## In2 Ti3 V1 in P4/mmm, 10 GPa
PET-OMat-S (machine-learned potential) results
remark: without LO-TO splitting
highest optical phonon frequency at Γ: 294 cm^-1

## Ba4SbTe2Cl in I4/mmm
LDA results
remark: without LO-TO splitting
highest optical phonon frequency at Γ: 124 cm^-1

## K2 Pt1 Se2 in Cmc21
PBEsol results
remark: without LO-TO splitting
highest optical phonon frequency at Γ: 222 cm^-1

## Cr1 Ir3 Mn3 V1 in P-6m2
r2SCAN results
remark: without LO-TO splitting
highest optical phonon frequency at Γ: 282 cm^-1

## Al2 As1 In1 P2 in I-4m2
r2SCAN results
remark: without LO-TO splitting
highest optical phonon frequency at Γ: 429 cm^-1

## Hf1 Ir1 Mg1 Rh1 in F-43m
PBEsol results
remark: without LO-TO splitting
highest optical phonon frequency at Γ: 306 cm^-1

## Ba2GeI6 in R-3m
optPBE-vdW results
remark: without LO-TO splitting
highest optical phonon frequency at Γ: 135 cm^-1

## C1 Ge3 in R-3m, +0.8% isotropic strain within the (0001) plane
r2SCAN results
remark: without LO-TO splitting
highest optical phonon frequency at Γ: 648 cm^-1

## P2 Si2 Ta1 V1 in P4mm, at the lattice parameters of TaVSi2As2
PBEsol results
remark: without LO-TO splitting
highest optical phonon frequency at Γ: 453 cm^-1

## Bi2 O6 Sr1 in P-31m, 9 GPa
PBEsol results
remark: without LO-TO splitting
highest optical phonon frequency at Γ: 609 cm^-1

## Pb1 Si3 Sn6 in R3m
GFN1-xTB (tight binding) results
remark: without LO-TO splitting
highest optical phonon frequency at Γ: 343 cm^-1

## Ga1 O4 Rb2 Sc1 in P2/m
r2SCAN+D3(BJ) results
remark: without LO-TO splitting
highest optical phonon frequency at Γ: 561 cm^-1

## L12 Pd3Sn in Pm-3m, -0.75% isotropic strain within the (111) plane
PBEsol results
remark: without LO-TO splitting
highest optical phonon frequency at Γ: 215 cm^-1

## Pd1 Sn2 in Fm-3m
HSE06 results
remark: without LO-TO splitting
highest optical phonon frequency at Γ: 138 cm^-1

## C4 Mo1 Ta1 Ti2 in P2/m
PBEsol results
remark: without LO-TO splitting
highest optical phonon frequency at Γ: 732 cm^-1

## ordered NbGa0.5Al1.5 in R-3m
HSE06 results
remark: without LO-TO splitting
highest optical phonon frequency at Γ: 540 cm^-1

## Ag2HgGeS2Se2 in Fmm2
PET-OMat-S (machine-learned potential) results
remark: without LO-TO splitting
highest optical phonon frequency at Γ: 322 cm^-1

## Al1 Cu3 in I4/mmm
PBEsol results
remark: without LO-TO splitting
highest optical phonon frequency at Γ: 295 cm^-1

## Mn2 Pt1 Sn1 in F-43m
optPBE-vdW results
remark: not the ground state; without LO-TO splitting
highest optical phonon frequency at Γ: 191 cm^-1

## Al1 Mo1 Ti1 W1 in P4mm
PET-OMat-S (machine-learned potential) results
remark: without LO-TO splitting
highest optical phonon frequency at Γ: 313 cm^-1

## Rh1 Ru1 Zr2 in Fm-3m
PET-OMat-S (machine-learned potential) results
remark: without LO-TO splitting
highest optical phonon frequency at Γ: 194 cm^-1

## SrPbCu2As2 in P-3m1, on the lattice of SrBaCu2As2
PBEsol results
remark: without LO-TO splitting
highest optical phonon frequency at Γ: 179 cm^-1

## Lu1 Zn6 Zr1 in P-6m2
MACE-MPA-0 (machine-learned potential) results
remark: without LO-TO splitting
highest optical phonon frequency at Γ: 182 cm^-1

## Cl1 Li1 Se1 Zn1 in R3m
PET-OMAD-S (machine-learned potential) results
remark: without LO-TO splitting
highest optical phonon frequency at Γ: 321 cm^-1